formula	system	method	remark	¹⁷O quadrupole coupling constant (C_Q) [MHz]
a-Ga-Zn-O (cation ratio Ga:Zn = 1:2)	O atom (bonded to 2 Ga and 1 Zn; 2.78 Å from the defect) at an O vacancy holding one H (charge +1; as H on metal; the missing O was bonded to 1 Ga and 3 Zn; nearest metals Zn at 1.8 Å, Zn at 1.9 Å, Zn at 2.8 Å, Ga at 3.0 Å and Zn at 3.2 Å)	HSE06 on r2SCAN geometries	such values missed their lab check; a learned potential made the glass; includes a lasting rearrangement of the glass	5.44